Simulation summary

- Mg2Zn2S3Se [P3m1]: MACE-MPA-0 (machine-learned potential) shear modulus (Hill average) 24.01 GPa, Young's modulus (Hill average) 63.41 GPa, elastic constant C11 93.81 GPa, elastic constant C12 45.84 GPa, elastic constant C13 37.03 GPa, elastic constant C33 102.7 GPa